Computed values

## Si dangling bond with C, C, N back bonds plus an extra F, near the interface of nitrided SiO2 and 4H-SiC(11-20), site 0.7 Å into 4H-SiC from slab interface 2
HISS results
remark: one site in one model; shallow levels aren't counted; a lower structure may be missing
energetically favored charge state across the whole 4H-SiC bandgap: 0.00 e